{"formula": "Na₂PbNiO₄", "sg": "I2₁2₁2₁", "case": "temperature: 300", "xc": "r²SCAN+U", "remark": "without scattering by spins", "average κ_L at 300 K without isotope scattering (r2SCAN+U, phonon BTE) [W/mK]": 3.76}